{"formula": "InGa3TeSeS2", "sg": "P3m1, trigonal", "xc": "PBE+D3(BJ)", "remark": "doubtful: the cell and its end members may not have kept one structure", "enthalpy of mixing ΔH_mix from the P3m1 end members In4TeSeS2 and Ga4TeSeS2 [meV/atom]": 3.148}